First-principles data

* CsNa5H4F2 (space group Cmmm): SevenNet-l3i5 (machine-learned potential) energy of formation -0.90 eV/atom
* Pt3Si2 (space group P-3m1): MS-PBEl energy of formation -0.51 eV/atom
* KRbMgZn2Se4 (space group Cm): LDA energy of formation -1.06 eV/atom
* NbCu2 (space group Immm): PBEsol energy of formation 0.11 eV/atom